First-principles data

Crystal; Symmetry; Case; Functional; Remark; Result
α-cristobalite SiO2(101) with a surface Si–CH3 density of 4.9 nm⁻²; -; "surface C atom (bonded to 3 H, and to O of the adsorbate; 3.1 Å above the adsorbate-free surface's top heavy atom) beside reacted RuO4 (turned into CH3O4Ru (with CH3 from the slab, on Si)), surface coverage 0.61 nm⁻²"; r2SCAN+rVV10; other products may be lower; "distance from C to its nearest bonded H neighbour 1.09 Å; maximum C–H bond length 1.10 Å; surface–adsorbate C–O bond length 1.42 Å"
Sc-O bond breaking by H2O2(aq), without O-O scission, in Sc2O3 modeled as a ScF2(H2O)-OSc(OH)2(H2O) cluster; -; microsolvated by 3 extra waters, 1 mol/L etchant, metal binds the entering ligand first; ωB97M-V/C-PCM//B3LYP-D4; "this method missed its lab check; the change with temperature is unreliable; the metal has fewer neighbors than in many solids, so may react far more easily than its film; the metal may hold too few waters; ωB97M-V's barriers on metals are below measured ones; forms with a further bridge, which can be much lower, were left out"; common logarithm of the transition-state theory (TST) rate per bond per second in 1 molar etchant at 80 °C 4.4
monoclinic HfO2; P21/c; Ca on Hf's site next to F on O's site, charge -1, on the O site with 3 Hf at 2.04 to 2.14 Å, atom: Hf with 6 O at 2.03 to 2.22 Å and 1 F at 2.09 Å, 2.1 Å from the defect; r²SCAN; -; "ground-state q_Bader(Hf) 2.65 e; shift in the QTAIM atomic charge of Hf from its value in the defect-free crystal 0.00 e"
gaseous SiF2(OH)2; -; name: difluorodihydroxysilane; G0W0@ωB97X-D3(BJ)//ωB97X-D3(BJ); -; "electron binding energy of occupied level 7, numbered downward from the highest with degenerate levels taken together 18.6 eV; electron binding energy of occupied level 8, numbered downward from the highest with degenerate levels taken together 19.2 eV"